1. tetragonal Ba4Pb2HfO8 in #139: r²SCAN E_f -2.60 eV/atom
2. tetragonal Ta8V8Fe5Co3 in #89: MACE-MPA-0 (machine-learned potential) bulk elastic modulus 173 GPa
3. Ru3Ir2Co in P-3m1, (10-10) surface, 9.2 Å film: DFT-LDA magnetization M 0.25 μB per atom
4. rhombohedral Sc4Pd2AuGa in #166, (10-10)-oriented surface, 5.4 Å thin film: r²SCAN electron work function 3.43 eV
5. triclinic Ba3NiRu2Ir3Sb2As4 in #1: HSE calculated bandgap energy 0.00 eV
6. La5Pb3Se in P63/mcm, neutral Pb vacancy, 36-atom cell, from the pure elements: MACE-MPA-0 (machine-learned potential) formation energy E_f 2.41 eV
7. triclinic Hf2TiPd4As4 in #1, neutral palladium-on-hafnium antisite defect (15-fold site), 33-atom cell, chemical potentials of the pure elements: DFT-LDA (remark: doubtful: it includes the strain energy of another functional's geometry) formation energy E_f 2.68 eV
8. cubic CaZnSn in #216, neutral vacancy on the tin sublattice, 24-atom cell, chemical potentials of the pure elements: r²SCAN formation energy E_f 2.83 eV
9. orthorhombic TiCoPtCu in #47, zinc on the platinum site, site fraction 1/8: GGA-PBEsol density of states within about 0.4 eV of the Fermi energy 0.626 states/eV per atom
10. hexagonal CoAl6Ge2 in #189: GGA-PBEsol bulk elastic modulus 95 GPa
11. SrPd2Ga in P63/mmc, neutral H interstitial, 32-atom cell: r²SCAN density of states within about 0.4 eV of the Fermi energy 0.409 states/eV per atom
12. orthorhombic Hf5NbRu6 in #71, neutral vacancy on the ruthenium sublattice (next to 6 Hf and 2 Nb), 24-atom cell, chemical potentials of the pure elements: r2SCAN+SOC (remark: doubtful: it includes the strain energy of another functional's geometry) formation energy E_f 1.97 eV